- diffusion of the interstitial C along the Σ5 (310)[001] symmetric tilt grain boundary in fluorite NiSi2: r2SCAN meta-GGA (remark: not checked against measurements) segregation energy relative to the same defect in bulk NiSi2 (negative = favourable) -2.33 eV